Calculated properties

Compound  Symmetry  Functional  Minimum direct energy gap Eg from HSE06-based G₀W₀ [eV]  G0W0 offset of the lowest direct gap above the band gap (HSE06 starting point) [eV]
triclinic Ba₅H₂Se₃F₁₀  P1, No. 1  G₀W₀@HSE06  3.57  0.11
tetragonal NaLiS  P4/nmm, No. 129  G₀W₀@HSE06  5.48  0.00